DFT results

- Sr2PtCoSi2 [P-4m2]: HSE06 hybrid DFT (remark: doubtful: it includes the strain energy of another functional's geometry) formation energy -0.6 eV/atom
- Ge₃MoNbTi₃ [No. 99]: rMS-RPBEl (remark: doubtful: it includes the strain energy of another functional's geometry) formation energy -0.3 eV/atom
- CaHfIr₂Nb [No. 119]: r2SCAN meta-GGA formation energy -0.7 eV/atom
- Hg₃Se₄Zn [No. 160]: GGA-PBEsol formation energy -0.3 eV/atom
- In2GaPBi2 [P3m1]: HSE06 hybrid DFT (remark: doubtful: it includes the strain energy of another functional's geometry) formation energy -0.1 eV/atom
- AuSr₂ [No. 140]: OFR2 (remark: doubtful: it includes the strain energy of another functional's geometry) formation energy -0.5 eV/atom
- ZrSnPtSe6 [Cm]: r2SCAN+D3(BJ) formation energy -0.8 eV/atom
- Os₃P₂Ti₂ [No. 160]: HSE06 hybrid DFT formation energy -0.6 eV/atom
- Fr₂I₅MoO [No. 107]: r2SCAN meta-GGA (remark: not the ground state) formation energy -1.3 eV/atom
- GaIn₃S₂Se₂ [No. 160]: PET-OMat-S+D3(BJ) (machine-learned potential) formation energy -0.6 eV/atom
- Cu₂IrTi [No. 225]: PBEsol+SOC formation energy -0.2 eV/atom
- double perovskite AlH₆K₂Li: GGA-PBEsol formation energy -0.3 eV/atom
- Au₄BaCaSi₄ [No. 65]: TM formation energy -0.5 eV/atom
- Hg₂STe₂Zn [No. 8]: rVV10 (remark: doubtful: it includes the strain energy of another functional's geometry) formation energy -0.2 eV/atom
- LuO₃Y [No. 10]: SevenNet-l3i5 (machine-learned potential) formation energy -3.5 eV/atom
- ClFNa [No. 139]: GGA-PBEsol formation energy -1.8 eV/atom
- Hf₇Ir [No. 139]: PET-OMat-S (machine-learned potential) formation energy -0.1 eV/atom
- TiNbMoZn [P4mm]: r2SCAN+rVV10 formation energy -0.2 eV/atom
- PbS₃SnZn [No. 156]: GGA-PBEsol formation energy -0.5 eV/atom
- InAlGaAs2P [Cm]: LAK (remark: doubtful: it includes the strain energy of another functional's geometry) formation energy -0.5 eV/atom
- AuIn2Ag2Sb [R-3m]: optB88-vdW (remark: doubtful: it includes the strain energy of another functional's geometry) formation energy 0.0 eV/atom
- LiNa₅Po₂Te [No. 44]: PET-MAD-S 1.6 (machine-learned potential) formation energy -1.0 eV/atom
- Ga₂Li₂SSe₃ [No. 5]: r2SCAN meta-GGA formation energy -1.1 eV/atom
- HgSSnTe [No. 12]: SevenNet-l3i5 (machine-learned potential) formation energy -0.2 eV/atom